First-principles data

According to DFT (r2SCAN), PtAu₄Zn₄ in I4/mmm, no. 139 has a density of states within about 0.2 eV of the Fermi level of 0.316 states/eV per atom.
According to DFT (r2SCAN), SrCaAu2Sn2 in P-3m1 has a lattice constant a of 4.810 Å, a lattice constant c of 7.656 Å, a density of 8.218 g/cm³ and a mean distance to the nearest neighbour of 2.970 Å.
According to DFT-PBEsol, Ir7Ni3 in C2/m has a density of states within about 0.2 eV of the Fermi level of 1.596 states/eV per atom, a spin polarisation near the Fermi level of 1.47 % and a largest spin moment on one atom of 0.204 μB.
According to DFT (r2SCAN), Ca₂Ti₂SnO₈ in C2/m, no. 12 (+3% uniaxial strain along [001], other dimensions held) (remark: doubtful) has an electron effective mass of 2.22 m_e.
At the DFT (r2SCAN) level, In2B3AsSb4 in R3m shows a density of 5.921 g/cm³, a mean distance to the nearest neighbour of 2.332 Å, a lattice constant a of 3.968 Å, a lattice constant c of 50.84 Å and a mean distance from the B site to its 4 nearest neighbours of 2.350 Å.
At the DFT-PBEsol level, GePb₈C in R3m, no. 160 shows a density of states within about 0.2 eV of the Fermi level of 0.389 states/eV per atom.
At the r²SCAN+D3(BJ) level, C₂₈H₁₆N₂ in C2/c, no. 15 (at 3 GPa) (remark: without LO-TO splitting) shows a highest zone-center phonon of 3263 cm-1.
At the DFT-PBE level, YMnB₄ in Pbam, no. 55 shows a formation energy of -0.65 eV/atom.
At the DFT (LDA) level, LiAgCrO₄ in I4̄, no. 82 (+2.4% uniaxial strain along [001]) shows an energy relative to the unstrained cell of 0.492 meV/atom and a uniaxial stress, positive in tension of 0.509 GPa.
At the LAK level, ScInN2 in Cm shows a volume of 12.4 Å³/atom.
At the hybrid DFT (HSE06) level, NbTiW₄CN₅ in Pm, no. 6 shows a volume of 10.0 Å³/atom.
At the DFT (r2SCAN) level, Hf₄CrN₄ in I4/m, no. 87 shows a formation energy of -1.58 eV/atom.
According to hybrid DFT (HSE06), an atomically thin sheet of HfSn₂Se₆ (on the lattice of HfSn2S6) has a calculated smallest direct gap of 1.628 eV.
At the DFT (r2SCAN) level, LuZrFeGe₂ in C2/m, no. 12 (on the lattice of ScZrFeGe2) shows a density of states within about 0.2 eV of the Fermi level of 0.612 states/eV per atom.
At the DFT (LDA) level, P in R-3m (started as C2/m) (remark: doubtful: it includes the strain energy of another functional's geometry) shows an energy relative to the R-3m structure of 0.02 meV/atom.
According to PET-OMat-S (machine-learned potential), La2RhPdB2N2 in P-4m2 has a bulk modulus of 148 GPa.
According to DFT-PBEsol, Ni₂Nb₂Si₃Ge in P4mm, no. 99 has a density of states within about 0.2 eV of the Fermi level of 0.632 states/eV per atom.
According to DFT (r2SCAN), Sn₆Se₅ in C2/m, no. 12 has a density of states within about 0.4 eV of the Fermi level of 0.333 states/eV per atom.
According to SevenNet-0 (machine-learned potential), FeNiHf₂O₆ in R3, no. 146 has a bulk modulus of 125 GPa.
At the DD-RSH-CAM level, LuBiC₃N₆ in R3, no. 146 shows a calculated smallest direct gap of 4.805 eV and a median energy of the optical transitions of 7.615 eV.
At the DFT-PBEsol level, PbGe2SeTe2 in Cm shows a formation energy of -0.22 eV/atom.
According to DFT (LDA), SrPdF₆ in R3̄, no. 148 has a lowest optical phonon at the zone centre (negative if imaginary) of 107.0 cm⁻¹.
At the rev-vdW-DF2 level, Sn₂WMoS₈ in P3m1, no. 156 (-1.5% uniaxial strain along [1-100]) (remark: doubtful: the cells may differ in a second way, such as a distortion that only some of them made, so their differences needn't come from the stated change) shows a lattice constant c of 24.38 Å, a density of 5.372 g/cm³, a mean distance to the nearest neighbour of 2.463 Å and a mean transverse strain of 0.449 %.
According to SCAN, RbPH in P1 has a hole mass (harmonic mean over directions) of 2.238 m_e.